First-principles data

TaSi₆C₇ (R3m), Ge_{C} (site 7 of 7), dopant: Ge, 14.3% by SOGGA11 → N(E) within ~0.4 eV of EF 0.234 states/eV per atom
Cd₆SSeTe₄ (Cm) by HSE → calculated maximum bandgap in the neighbourhood of the Fermi energy 1.323 eV, calculated highest occupied to lowest unoccupied eigenvalue gap 1.323 eV
Al₂Y₄O, (100)-oriented film, ~11 Å thick, indexed on the ordered crystal's axes, outermost Y replaced by Er by GGA-PBEsol → WF 3.01 eV
RuCoP₂ (P2₁/m) by GGA-PBEsol (remark: without LO-TO splitting) → top zone-centre optical mode 438 cm⁻¹
Ni₃La₄Sb₈ (Fmm2), Vac_{Ni}⁰ (site 1 of 2), periodic cell with 30 atoms by GGA-PBEsol → N(E) within ~0.4 eV of EF 0.595 states/eV per atom
Cu₂CoRu (P4/mmm), (110) face, film 5.3 angstroms in thickness by PET-OMat-S (machine-learned potential) → surface energy σ 1.99 J m⁻²
Os₂RuP₁₂ (P-1) by HSE → absorption edge at α = 10 μm⁻¹ 2.586 eV, optical reflectivity at a wavelength of 589 nm 37.77 %, real part of the complex refractive index at 589 nm 4.189, extinction coefficient κ (λ = 589 nm) 0.013, real part of the complex refractive index at 193 nm 2.613, extinction coefficient κ (λ = 193 nm) 3.067
Al₄Fe₃Mn₂, (10-10)-oriented film, ~14 Å thick, indexed on the ordered crystal's axes, outermost Al replaced by Si by GGA-PBEsol → magnetic moment 0.86 μB per atom
Mg₄TeS₃O₁₆ (P-43m) by HSE → median photon energy hν for optical transitions 14.16 eV
InBiS2, (100) film, about 12 Å thick (on the ordered crystal's own axes), with Se for the outermost S by HSE → N(E) within ~0.2 eV of EF 0.085 states/eV per atom
ScY₂Te₂ (P4/mbm), (101) face, film 12.4 angstroms in thickness by HSE12s → N(E) within ~0.2 eV of EF 0.733 states/eV per atom
Bi₃Au₄Na₂Rb₆Sb (Cm) by GGA-PBEsol → electron effective mass m* 0.28 m₀
AlSc₃Y₂N₆ (C2), Vac_{N}⁰ (site 1 of 3), 48-atom cell, μi = μi(pure element) by r2SCAN+D3(BJ) → energy of formation 3.64 eV
FeRuSi (Cmcm), Co_{Fe}, dopant: Co, 25% by AM05 → N(E) within ~0.4 eV of EF 0.928 states/eV per atom, spin polarization around the Fermi energy -22.49 %, M_tot per cell 7.492 Bohr magnetons, largest atomic spin magnetic moment 1.918 Bohr magnetons
ZnSn₂Mg₃O₆ (Pm), F_{O} (next to 1 Mg and 3 Sn), on 1 of 24 sublattice sites by SevenNet-l3i5+D3(BJ) (machine-learned potential) → energy of substitution -0.48 eV
IrRhCo2 (I-4m2), Ni substituting for Rh, 1 in 9 by GGA-PBEsol → N(E) within ~0.4 eV of EF 1.417 states/eV per atom, spin polarization around the Fermi energy -9.52 %, M_tot per cell 19.51 Bohr magnetons, largest atomic spin magnetic moment 1.217 Bohr magnetons
Ni2HfGe2 (I4/mmm), Cu substituting for Ni, 25% Cu by r²SCAN → N(E) within ~0.4 eV of EF 0.453 states/eV per atom
Mo₂W₂Ta₃ (P-1), (010) face, film 17.9 angstroms in thickness by vdW-DF3-opt1 (remark: doubtful: a label or description may not fit the structure that was computed) → WF 4.53 eV
Pt₃Hf₂ (I4/mmm), (001) face, film 21.8 angstroms in thickness by r²SCAN → average nearest-neighbor distance ⟨dNN⟩ 2.762 Å, film thickness t from the outermost nuclear positions 20.44 Å, shortest interatomic contact 2.732 Å
Al₃Co₂Fe (P4/mmm), (101) face, film 5.4 angstroms in thickness by r²SCAN → average nearest-neighbor distance ⟨dNN⟩ 2.401 Å, film thickness t from the outermost nuclear positions 4.644 Å, shortest interatomic contact 2.357 Å
Ni₂ZrMg (P4/mmm) by r²SCAN → average volume per atom 15.0 Å3/atom
AgNi₂Sb₄ (C2/m) by LDA → N(E) within ~0.4 eV of EF 0.398 states/eV per atom
TiHf4NbC6 (P3m1), Zr substituting for Hf (site 1 of 4), 1 in 16 by MACE-MPA-0 (machine-learned potential) → energy of substitution 0.37 eV
AlNiCo₂ (I-4m2) by r²SCAN → N(E) within ~0.4 eV of EF 0.760 states/eV per atom, spin polarization around the Fermi energy -59.33 %, largest atomic spin magnetic moment 1.842 Bohr magnetons
AgScSe₂ (P2₁2₁2₁), (001) face, film 13.1 angstroms in thickness by r²SCAN → surface energy σ 0.47 J m⁻²
InTe-II, Sb_{In}, dopant: Sb, 6.25% by WC (remark: doubtful: the k-mesh, or the interpolation on it, may be too coarse) → N(E) within ~0.4 eV of EF 0.456 states/eV per atom
Sr2Zn4GaSn3 (P-4m2), Sb substituting for Sn (4-fold site), 1 in 12 by HSE (remark: doubtful: it includes the strain energy of another functional's geometry) → energy of substitution -0.15 eV
CuUSb₂ (P4/nmm), (101) face, film 7.8 angstroms in thickness by LDA → WF 4.54 eV
Mo₂S₃Te (P2/m), atomically thin sheet, 2 layers thick by HSE06+D3 → EA 3.43 eV
NbTaAl₂O₈ (Cm), N_{O} (site 8 of 8), dopant: N, 6.25% by r²SCAN → M_tot per cell 1 Bohr magnetons, largest atomic spin magnetic moment 0.586 Bohr magnetons
WTe₂ (Pmn2₁), atomically thin sheet, 2 layers thick by r²SCAN → N(E) within ~0.2 eV of EF 0.146 states/eV per atom
In₂PtY₆ (P-62m), Hf_{Y} (14-fold site), on 1 of 18 sublattice sites by r2SCAN+SOC → N(E) within ~0.4 eV of EF 1.177 states/eV per atom